First-principles data

We ran DFT (r2SCAN) on Li2H4O2BrI [Pmm2] (-1% uniaxial strain along [001]) and found that its cell length a is 4.226 angstrom, its b is 6.209 angstrom, its length of lattice vector c is 5.406 angstrom, its volumetric mass density is 3.005 g cm⁻³, its average nearest-neighbor distance is 1.496 angstrom and its minimum first-shell coordination distance d_min of Li is 2.030 angstrom.
When IrPTe [#198] is calculated with DFT (PBEsol) (remark: without LO-TO splitting), the highest phonon wavenumber at q = 0 (without LO–TO splitting) is 381 cm⁻¹.
When BaAl2H2 [P-3m1] (on the lattice of BaGa2H2) is calculated with DFT (r2SCAN), the ρ_0λ along c is 130.7 10⁻¹⁶ Ω m².
We ran mBEEF on MgLa2O2 [#139] and found that its near-Fermi-level density of states (DOS, window half-width ≈ 0.2 eV) is 0.777 states/eV per atom.
We ran DFT-LDA on NbCsO3 [#160] and found that its theoretical smallest direct gap is 2.994 eV.
We ran hybrid DFT (HSE06) on HfGe [#194] (started as NiAs type) (remark: doubtful: it includes the strain energy of another functional's geometry) and found that its ΔE relative to Fm-3m is 112.3 meV per atom.
When CuCsSe [#63] (+2.4% uniaxial strain along [100], other dimensions held) is calculated with optPBE-vdW, the min. optical phonon freq. at Γ (imag. as negative) is 21.16 cm⁻¹.
We ran DFT-LDA on InSn2Au [#123] and found that its near-Fermi-level density of states (DOS, window half-width ≈ 0.2 eV) is 0.378 states/eV per atom and its average Fermi velocity is 12.00 10⁵ m/s.
We ran DFT (r2SCAN) on Mg6ZnCd3 [Cm] and found that its volumetric mass density is 4.208 g cm⁻³, its average nearest-neighbor distance is 2.791 angstrom, its cell length a is 7.414 angstrom, its b is 8.039 angstrom, its length of lattice vector c is 7.411 angstrom and its interaxial angle β in the conventional cell is 101.5 deg.
When SrLaPd2As2 [P-3m1] is calculated with DFT (PBEsol), the C33 is 106.5 GPa, the C44 is 33.58 GPa, the direction-averaged Drude plasma frequency is 3.493 eV, the bare in-plane plasma frequency ω_p,ab is 4.255 eV, the bare c-axis plasma frequency ω_p,c is 0.614 eV and the ρ × λ (directional average) is 26.46 10⁻¹⁶ Ω m².
Experiment gives BeO (bromellite, P63mc) a highest zone-centre phonon of 1097 cm⁻¹ (Raman). When BeO [Pm-3n] is calculated with DFT (PBEsol) (remark: without LO-TO splitting), the highest phonon wavenumber at q = 0 (without LO–TO splitting) is 1020 cm⁻¹.
We ran TPSS on Ti3CN2 [Cm] (remark: doubtful: it includes the strain energy of another functional's geometry) and found that its E_f is -1.1 eV per atom.